{"formula": "Ba2SrSi6", "sg": "#164", "case": "(10-10) in-plane biaxial strain of -1.5%", "xc": "PBEsol", "V/N [Å3/atom]": 23.5}
{"formula": "BaSrHf2O6", "sg": "P4/mmm", "case": "+2.4% uniaxial strain along [110]", "xc": "PBEsol", "V/N [Å3/atom]": 14.2}